Simulation summary

crystal; space group; case; functional; calculated widest gap in the density of states around E_F [eV]; calculated HOMO-LUMO energy gap ΔE_HL [eV]
triclinic Ga₅Al₂As₂Sb₅; P1; Bi incorporated on the Sb sublattice (site 1 of 5), site fraction 1/10; LAK; 0.539; 0.539
monoclinic Ga₂AlP₃; Cc; neutral Al-on-Ga antisite (site 1 of 2), simulation box of 48 atoms; hybrid DFT (HSE06); 2.280; 2.280